Calculated properties

Cl5CsLiPu (No. 15); r²SCAN+U; theoretical band gap: 1.87 eV
NSnY2 (No. 166); r²SCAN; permittivity at 633 nm (ε1): -2.6; permittivity at 633 nm (ε2): 13
alpha-ITe (No. 2); r²SCAN+rVV10; energy above hull: 8 meV/atom; cohesive energy: 2.06 eV/atom; density: 5.42 g/cm³; formation energy with spin-orbit coupling: -0.078 eV/atom; vs lab value: density 5.49 g/cm³ (α, single crystal), formation enthalpy -7.95 kJ/mol (α, 298.15 K, vapour pressure)
NiYb (No. 62); r²SCAN; mean Bader basin volume (Yb): 17.7 Å³; mean Bader basin volume (Ni): 21.6 Å³
Ba2InNZn (No. 11); r²SCAN+rVV10; elastic constant (C44): 15.7 GPa; elastic constant (C55): 9.7 GPa; elastic constant (C66): 21.2 GPa; elastic constant (C15): 1.6 GPa; elastic constant (C25): -4.9 GPa; elastic constant (C35): 5.8 GPa
Mg4MnSe5 (Cm); HSE06; theoretical least direct gap: 3.43 eV
Na2InPuBr6 (R3); r²SCAN+rVV10; site moments (Pu): 4.81 μB
AlSbY4 (No. 216); r²SCAN; net spin moment (with spin-orbit coupling): 0.78 μB per formula unit
LuRhSn (No. 189); r²SCAN (remark: metallic, and in good metals electrons carry most of the heat); bulk over shear modulus: 2.53; longitudinal sound speed: 4.13 km/s; transverse sound speed: 2.10 km/s; mean sound speed: 2.36 km/s; Debye temperature: 258 K; minimum lattice thermal conductivity: 0.63 W/(m K)
CaCu4Ge2Sr (No. 187); r²SCAN; volume: 19.4 Å³/atom
tetragonal tungsten bronze Ba3O15Ta4Zr; HSE06; theoretical band gap: 3.82 eV
GeSn4Te5 (No. 79); r²SCAN+rVV10 shifted to the HSE06 gap; refractive index at 589 nm (across c): 3.06; refractive index at 589 nm (along c): 5.05